Calculated properties

Q: What does a mean-field microkinetic model on r2SCAN+rVV10//rev-vdW-DF2 (worse than guessing on published processes) give for the Ru(dmbd)(CO)3/purge/O2/purge/H2/purge sequence for thermal ALD of Ru on Ru(10-11) (doses: 10 Pa for 2 s then 100 Pa for 10 s then 100 Pa for 10 s, with 5 s purges, dmbd: 2,3-dimethylbutadiene) (remark: this model missed its lab check; the precursor already loosens a ligand as it lands; the model has no sink for the precursor's carbon, so any that stays limits growth; saturation is unsure, as dense layers rebuild the surface; self-limited growth)?
A: The net Ru gain per ALD cycle at a substrate temperature of 100 °C is 1.5 atoms/nm², the net Ru gain per ALD cycle at a substrate temperature of 300 °C is 2.6 atoms/nm² and the net Ru gain per ALD cycle at a substrate temperature of 400 °C is 2.8 atoms/nm².